{"compound": "amorphous InGaZnO4", "system": "Zn atom (bonded to 4 O at 1.86 to 2.12 Å), defect-free, quenched sample 1", "method": "HSE06 on r2SCAN geometries", "remark": "such values missed their lab check; a learned potential made the glass", "quadrupole coupling C_Q of ⁶⁷Zn [MHz]": -27.5}